When monoclinic Sc3AsTe in P21/m, monoclinic is calculated with GGA-PBEsol, the E_f is -1.08 eV/atom.

When Ta_{Zr} in cubic Zn3Zr in Pm-3m, cubic (substituted fraction x = 1/8) is calculated with HSE, the D(E) averaged from about 0.4 eV below to about 0.4 eV above EF is 0.504 states/eV per atom.

We ran PBEsol+D3(BJ) on Ge_{C} in beta-CdC2O4 (substituted fraction x = 1/8) (remark: doubtful: it includes the strain energy of another functional's geometry) and found that its substitutional energy is 1.05 eV.

We ran PET-OMAD-S (machine-learned potential) on In substituting for Mg in Ca2MgPt4Al3 in P-4m2 (1 in 4) and found that its substitutional energy is 0.36 eV.

When the (110) surface of HfPdCu in P4/mmm (9.5 Å film) is calculated with r²SCAN, the work function is 4.33 eV.

When cubic In2SrO4 in Fd-3m, cubic is calculated with HSE, the longitudinal sound velocity vl (polycrystalline) is 5.436 km s⁻¹, the shear sound speed (polycrystalline) is 2.411 km s⁻¹ and the θD^el is 327.8 K.

When Ge substituting for Cu in Au3Cu in Pm-3m (1 in 8) is calculated with HSE, the D(E) averaged from about 0.4 eV below to about 0.4 eV above EF is 0.266 states/eV per atom.

When hexagonal AlHf2B6(10-10) in P6/mmm, hexagonal (t_film = 13.9 Å) is calculated with HSE, the work function is 4.37 eV.

We ran HSE on tetragonal Zr2Ge in P4/nmm, tetragonal (remark: doubtful: it includes the strain energy of another functional's geometry) and found that its E_f is -0.74 eV/atom.

When the (11-20) surface of MgBeZn2Te4 in P3m1 (6.4 Å film) is calculated with r²SCAN, the surface energy per unit area is 0.29 J m-2.

When W_{Ti} in cubic Laves phase Cr2Ti (substituted fraction x = 1/8) is calculated with r2SCAN+SOC, the D(E) averaged from about 0.4 eV below to about 0.4 eV above EF is 0.578 states/eV per atom.

We ran r2SCAN+SOC on Ge_{Si} (next to 2 Fe and 7 Zr) in orthorhombic Fe2Zr3Si3 in Cmcm, orthorhombic (substituted fraction x = 1/18) and found that its D(E) averaged from about 0.4 eV below to about 0.4 eV above EF is 0.761 states/eV per atom.

We ran PBEsol+U+SOC on orthorhombic TiGdO3 in Pnma, orthorhombic and found that its D(E) averaged from about 0.4 eV below to about 0.4 eV above EF is 0.447 states/eV per atom, its highest spin magnetic moment among all atomic sites is 6.811 μB and its largest magnitude of the atomic orbital moment μL is 0.009 μB.

We ran GGA-PBEsol on tetragonal PtHfSr(100) in P4/nmm, tetragonal (t_film = 4.7 Å) and found that its computed bandgap is 0.00 eV.

When tetragonal ordered Cs0.5Li0.5I(100) in P4/nmm, tetragonal (t_film = 11.0 Å) is calculated with r²SCAN, the VBM depth below vacuum is 6.05 eV.

We ran GGA-PBEsol on a (001) film of Mn3Co2 (about 9 Å thick ({11-21} on the underlying hexagonal axes), with Fe for the outermost Co) (remark: doubtful) and found that its avg. NN distance rNN is 2.312 Å, its thickness between the outermost atoms is 8.045 Å and its first-neighbor distance from a substitutional site to the film's host atoms is 2.188 Å.